Mo(110), with half a layer of O in threefold hollows (2×1), surface Mo atom (bonded to 10 Mo, and to F of the adsorbate; 1.1 Å below the adsorbate-free surface's top heavy atom) beside reacted MoF6 (split into F4Mo (on Mo and O) and 2 × F (on Mo)), coverage 0.89 per nm² by r2SCAN+rVV10 (remark: other products may be lower) → min. Mo-Mo bond distance 2.50 angstrom, max. Mo-Mo bond distance 3.27 angstrom, length of the Mo-F bond to the adsorbed species 2.02 angstrom